{"compound": "CdSnBi2", "space_group": "I-42d", "method": "Meep, on r2SCAN+rVV10", "photomask dense-line image contrast [%]": 93.2, "mask's best-focus shift between two pitches [nm]": 15.6}
{"compound": "Sr2CoScAsO3", "space_group": "P4/nmm, No. 129", "method": "Meep, on r2SCAN", "photomask dense-line image contrast [%]": 100, "mask's best-focus shift between two pitches [nm]": 10.7}
{"compound": "Pd4BiAs3", "space_group": "Imm2, No. 44", "method": "Meep, on r2SCAN+rVV10", "photomask dense-line image contrast [%]": 93.9, "mask's best-focus shift between two pitches [nm]": 10.7}
{"compound": "alpha-Zr", "space_group": "P63/mmc, No. 194", "method": "Meep, on r2SCAN", "photomask dense-line image contrast [%]": 92.6, "mask's best-focus shift between two pitches [nm]": 16.5}
{"compound": "ordered Mg0.75Cd0.25Rh", "space_group": "R-3m, No. 166", "method": "Meep, on r2SCAN", "photomask dense-line image contrast [%]": 95.7, "mask's best-focus shift between two pitches [nm]": 12.6}
{"compound": "SrZnBi2", "space_group": "Cmcm, No. 63", "method": "Meep, on r2SCAN+rVV10", "photomask dense-line image contrast [%]": 92.9, "mask's best-focus shift between two pitches [nm]": 16.2}
{"compound": "ZrMn4Al8", "space_group": "I4/mmm, No. 139", "method": "Meep, on r2SCAN", "photomask dense-line image contrast [%]": 91.9, "mask's best-focus shift between two pitches [nm]": 9.2}
{"compound": "Sm2Rh3Ge", "space_group": "R-3m", "method": "Meep, on r2SCAN", "photomask dense-line image contrast [%]": 93.4, "mask's best-focus shift between two pitches [nm]": 9.1}
{"compound": "LaAl2Si2", "space_group": "P-3m1", "method": "Meep, on r2SCAN", "photomask dense-line image contrast [%]": 91.6, "mask's best-focus shift between two pitches [nm]": 14.6}
{"compound": "Sc4ZnS2", "space_group": "Cmcm, No. 63", "method": "Meep, on r2SCAN", "photomask dense-line image contrast [%]": 96.8, "mask's best-focus shift between two pitches [nm]": 6.8}
{"compound": "CoRu", "space_group": "Pmma, No. 51", "method": "Meep, on r2SCAN", "photomask dense-line image contrast [%]": 91.9, "mask's best-focus shift between two pitches [nm]": 14.3}
{"compound": "La3Bi7", "space_group": "Cmmm", "method": "Meep, on r2SCAN", "photomask dense-line image contrast [%]": 92.2, "mask's best-focus shift between two pitches [nm]": 14.6}
{"compound": "SmNi2Sb2", "space_group": "P4/nmm", "method": "Meep, on r2SCAN+rVV10", "photomask dense-line image contrast [%]": 93.4, "mask's best-focus shift between two pitches [nm]": 8.6}
{"compound": "Sc3MgCd4", "space_group": "P4/mmm", "method": "Meep, on r2SCAN", "photomask dense-line image contrast [%]": 92.9, "mask's best-focus shift between two pitches [nm]": 16.2}
{"compound": "Mg2B", "space_group": "Fm-3m, No. 225", "method": "Meep, on r2SCAN", "photomask dense-line image contrast [%]": 92.8, "mask's best-focus shift between two pitches [nm]": 13.9}
{"compound": "HoZnIn5", "space_group": "P4/mmm, No. 123", "method": "Meep, on r2SCAN+rVV10", "photomask dense-line image contrast [%]": 93.7, "mask's best-focus shift between two pitches [nm]": 19.4}
{"compound": "Tl5As", "space_group": "C2/m", "method": "Meep, on r2SCAN", "photomask dense-line image contrast [%]": 94.0, "mask's best-focus shift between two pitches [nm]": 17.2}
{"compound": "Fe4Zn", "space_group": "I4/m, No. 87", "method": "Meep, on r2SCAN", "photomask dense-line image contrast [%]": 98.1, "mask's best-focus shift between two pitches [nm]": 5.9}